Calculated properties

Q: What does r2SCAN give for SnZnGe$_2$O$_6$ (C2/c)?
A: The energy of formation is -1.61 eV/atom.

Q: What does r2SCAN give for Al$_4$PdIr (C2/m)?
A: The energy of formation is -0.71 eV/atom.

Task: estimate the r2SCAN result for CsCl-type IrLu.
Answer: energy of formation -1.01 eV/atom
Experimentally, it has a formation enthalpy of -171 kJ/mol (298 K, high temperature calorimetry).

Q: What does r2SCAN give for IrV$_2$Si$_2$ (P4/mbm)?
A: The energy of formation is -0.63 eV/atom.

Q: What does r2SCAN+rVV10 give for SnCs$_2$I$_2$Cl$_4$ (I4/mmm)?
A: The energy of formation is -1.60 eV/atom.

Q: What does r2SCAN give for IrMg$_{13}$ (C2/m)?
A: The energy of formation is -0.11 eV/atom.

Q: What does r2SCAN give for Ni$_2$Co (P$\bar{3}$m1)?
A: The energy of formation is 0.00 eV/atom.

Task: estimate the r2SCAN result for Al$_7$GaLa$_2$ (P4mm).
Answer: energy of formation -0.42 eV/atom

Task: estimate the r2SCAN result for Co$_4$MnTi$_5$ (P4/mmm).
Answer: energy of formation -0.36 eV/atom

Task: estimate the r2SCAN result for Zn$_2$Ca$_4$Ba (Cmmm).
Answer: energy of formation -0.07 eV/atom

Task: estimate the r2SCAN result for Zn$_2$Cu$_4$MnTi (P4/mmm).
Answer: energy of formation -0.11 eV/atom

Q: What does r2SCAN give for IrTl$_2$F$_6$ (I4/mmm)?
A: The energy of formation is -1.89 eV/atom.

Task: estimate the r2SCAN result for CdRb$_6$O$_4$ (P6$_3$mc).
Answer: energy of formation -1.18 eV/atom

Q: What does r2SCAN+rVV10 give for K2Ge3Br8 (C2/m)?
A: The energy of formation is -0.98 eV/atom.

Q: What does r2SCAN+rVV10 give for NaKCsAs (P$\bar{3}$m1)?
A: The energy of formation is -0.51 eV/atom.

Task: estimate the r2SCAN result for Mg$_5$Sc$_2$Y (I4/mmm).
Answer: energy of formation -0.06 eV/atom

Q: What does r2SCAN+rVV10 give for PuBa$_2$S$_6$ (P4$_2$/nmc)?
A: The energy of formation is -1.78 eV/atom.

Task: estimate the r2SCAN result for Ni$_2$ScB$_4$ (Immm).
Answer: energy of formation -0.47 eV/atom

Task: estimate the r2SCAN result for Pt$_5$CoFe$_6$ (Immm).
Answer: energy of formation -0.28 eV/atom

Task: estimate the r2SCAN+rVV10 result for V$_4$AlTe$_8$ (F$\bar{4}$3m).
Answer: energy of formation -0.54 eV/atom

Q: What does r2SCAN give for GaCu$_2$TlS$_4$ (I$\bar{4}$2m)?
A: The energy of formation is -0.51 eV/atom.

Q: What does r2SCAN give for Sc4CuAu3 (R-3m)?
A: The energy of formation is -0.71 eV/atom.

Q: What does r2SCAN give for Y$_6$C$_2$ON$_2$ (C2/m)?
A: The energy of formation is -1.51 eV/atom.

Q: What does r2SCAN+rVV10 give for AmSe (Fm-3m)?
A: The energy of formation is -2.11 eV/atom.

Task: estimate the r2SCAN result for NiMn$_2$Si (I$\bar{4}$m2).
Answer: energy of formation -0.31 eV/atom

Q: What does r2SCAN give for BaLa2MgCo (P4/mmm)?
A: The energy of formation is 0.04 eV/atom.

Task: estimate the r2SCAN result for MnMoTa$_2$ (Fm$\bar{3}$m).
Answer: energy of formation -0.10 eV/atom

Task: estimate the r2SCAN+rVV10 result for CeBa$_3$Te$_7$ (Imm2).
Answer: energy of formation -1.53 eV/atom

Q: What does r2SCAN give for IrCo$_2$ (Cm)?
A: The energy of formation is 0.02 eV/atom.

Task: estimate the r2SCAN+rVV10 result for Cs4ZrTe4 (P42/nmc).
Answer: energy of formation -1.28 eV/atom

Q: What does r2SCAN+rVV10 give for C$_6$H$_{11}$N$_7$O$_4$ (P$\bar{1}$)?
A: The energy of formation is -0.52 eV/atom.

Q: What does r2SCAN+rVV10 give for RbLiSm2S4 (Cmcm)?
A: The energy of formation is -2.13 eV/atom.